Simulation summary

Formula & Space group & Case & Functional & N(E) within ~0.2 eV of E$_{F}$ [states/eV per atom] \\
\hline
Ba$_{2}$AgAu$_{4}$Sb$_{3}$ & P-4m2 & +2.25% uniaxial strain along [110] & rSCAN & 0.269 \\